Simulation summary

rev-vdW-DF2 predicts that the cleavage of one I atom from adsorbed SiI$_2$CH$_3$ to form SiICH$_3$* and I* on the Sc/Si termination of ScSi(010) (axes chosen so that c < a < b) (remark: further bonds break past the saddle) has a Si-I distance in the transition state (breaking bond) of 3.02 Å, a magnitude of the transition state's imaginary frequency (rigid slab) of 36 cm-1, a net Bader charge on the adsorbate in the transition state of -1.12 e and a zero-point correction to the forward barrier of -0.01 eV.

rev-vdW-DF2 predicts that the decomposition of adsorbed SiI$_3$N(CH$_3$)$_2$ to adsorbed SiI$_2$N(CH$_3$)$_2$ and adsorbed I on silicon-terminated HfSi(210) (indexed with b < c < a) (remark: it probably has a faster way to split; further bonds break past the saddle) has a Si-I distance in the transition state (breaking bond) of 3.51 Å, a magnitude of the transition state's imaginary frequency (rigid slab) of 16 cm-1, a net Bader charge on the adsorbate in the transition state of -0.96 e and a zero-point correction to the forward barrier of -0.01 eV.

rev-vdW-DF2 gives the reaction SiH2I2* → SiH2I* + I* on Ru/Si-terminated CsCl-type RuSi(110) precovered with 6.2 CO per nm² (0.97 nm² cell) (remark: the saddle has no imaginary mode on a rigid slab) a Si-I distance in the transition state (breaking bond) of 3.55 Å, a net Bader charge on the adsorbate in the transition state of -0.17 e and a zero-point correction to the forward barrier of -0.03 eV.